Computed values

Q: What does r2SCAN meta-GGA give for substitutional Ag on Ru sites at the Σ3 (112)[1-10] STGB in CsCl-structured RuAl (segregant areal density 1.15 nm^-2) (remark: the solute's site lies off the boundary plane)?
A: The shortest Ag-Al contact is 2.65 Å, the shortest Ag-Ru contact is 2.96 Å, the Bader charge qB of the Ag impurity is -0.98 e and the expansion normal to the boundary relative to the clean boundary is 0.03 Å.